Crystal; Symmetry; System; Functional; Remark; Result
Rb₃Se₂S; P-62m; -; r2SCAN+rVV10; -; "rms atomic displacement of rubidium per Cartesian direction at 298 K 0.162 angstrom; rms atomic displacement of selenium per Cartesian direction at 298 K 0.160 angstrom; rms atomic displacement of sulfur per Cartesian direction at 298 K 0.159 angstrom"
CaAgP; P-62m; -; HSE06 + spin-orbit coupling; -; "undoped conductivity σ divided by scattering time τ at 300 K 0.022 ×10¹⁸ per Ω m s; undoped conductivity σ divided by scattering time τ at 600 K 0.28 ×10¹⁸ per Ω m s; undoped conductivity σ divided by scattering time τ at 900 K 0.82 ×10¹⁸ per Ω m s"
TiPdGe; Pnma; conduction-band electrons; r2SCAN + spin-orbit coupling; The undoped crystal's own electrons and holes change the coefficient by 10 μV/K or more up to 10²⁰ per cm³ at 300 K, up to 10²¹ at 600 K and up to 10²¹ at 900 K, and the second set's often at heavier doping and lower temperature too. Those values, of which some even have their sign reversed, hang on the overlap, and on giving electrons and holes the same relaxation time. HSE06 gives these bands no gap; "maximum PF/τ at 300 K 5.5 ×10¹⁰ W/(m K² s); maximum PF/τ at 600 K 12 ×10¹⁰ W/(m K² s); maximum PF/τ at 900 K 6.1 ×10¹⁰ W/(m K² s)"
LaRuRhGa₂; I-4m2; -; DFT-r2SCAN; -; "λ 0.33; relative contribution of the three lowest phonon branches to λ 45 %; T_c 0.00 K; superconducting Tc from anisotropic theory 0.00 K; renormalized Sommerfeld coefficient γ_0(1 + λ_ep) 6.0 mJ/(K² mol of formula units); DOS at E_F summed over both spin channels 0.38 per eV per atom"
K₂PdP₂; Cmcm; -; r2SCAN+rVV10; -; "rms displacement u_rms of K along [100] at T = 298 K 0.150 angstrom; rms vibrational amplitude of K in the b direction at 298 K 0.164 angstrom; root mean square atomic displacement (K, ∥ c, 298 K) 0.157 angstrom; rms displacement u_rms of Pd along [100] at T = 298 K 0.142 angstrom; rms vibrational amplitude of Pd in the b direction at 298 K 0.116 angstrom; root mean square atomic displacement (Pd, ∥ c, 298 K) 0.099 angstrom"
NaNpO₂(CO₃); Pmn2₁; -; r2SCAN and HSE06; -; "ion-clamped dielectric constant 2.66; vibrational part of the static dielectric constant 4.04; index of refraction 1.63; refractive index anisotropy (Δn) 0.066; reflectance in the transparent region below the gap 0.058; electronic contribution to the polarizability 9.68 Å³ per formula unit"
C₄H₁₂F₂Ga₂N₂O₈P₂; P-1; free holes; HSE06 + spin-orbit coupling; The holes are so heavy that they may hop rather than move in bands, which the calculation assumes; "maximum PF/τ at 300 K 9.4 ×10¹⁰ W/(m K² s); maximum PF/τ at 600 K 11 ×10¹⁰ W/(m K² s); maximum PF/τ at 900 K 11 ×10¹⁰ W/(m K² s)"
GdP₅; P2₁/m; -; DFT-r2SCAN; -; "minimum P–P interatomic distance 2.16 angstrom; nearest-neighbour bond length d(Gd–P) 2.97 angstrom"